DFT results

Task: estimate the r2SCAN ΔSCF on r2SCAN+rVV10 geometries result for a surface C atom (bonded to 3 H, and to F of the adsorbate; 2.0 Å below the adsorbate-free surface's top heavy atom) beside reacted ClF3 (split into ClF (with no bond to the surface), CH3F (with CH3 from the slab, with no bond to the surface) and F (on Si)) on amorphous SiO$_2$ with 4.1 Si-CH$_3$ groups/nm² (coverage 0.69 × 10¹⁴ cm⁻²) (remark: its lab check passed, but had no case like this; one small patch, and a learned potential made the glass; other products may be lower).
Answer: C 1s core-level binding energy (CLBE, from the surface's pre-adsorption vacuum level, aligned to one measured peak) 291.75 eV